HSE06 predicts that a neutral S vacancy (site 1 of 2) in Y6BiAs2S3 (P-1) (36-atom cell, from the pure elements) (remark: doubtful: it includes the strain energy of another functional's geometry) has a formation enthalpy of 4.56 eV.
r²SCAN gives the point defect Ca_Zn⁰ in Zn2Cu2Ca3P4 (P-3m1) (44-atom supercell, referenced to the pure elements) a formation enthalpy of -0.12 eV.
PBEsol gives the (110) surface of SmH2 (Fm-3m) (9.6 Å film) a WF of 2.24 eV.
PBEsol predicts that Ta4AuSiC2 (P-6m2) has an electronic density of states near the Fermi level (within about 0.4 eV) of 0.435 states/eV per atom.